Calculated properties

Calculations on the reconstructed fluorinated wurtzite ZnO(10-10) surface bearing F, after adsorption of 4.5 HF molecules per nm² (1.34 nm² cell) with r2SCAN+rVV10 (remark: a rebuilt layer, which a real surface needn't reach) yield a mean length of the intact back bonds to Zn before the modification (lifted surface O bonded to 1 H of the added atoms) of 1.966 Å and a mean length of the intact back bonds to Zn after the modification (lifted surface O bonded to 1 H of the added atoms) of 1.936 Å.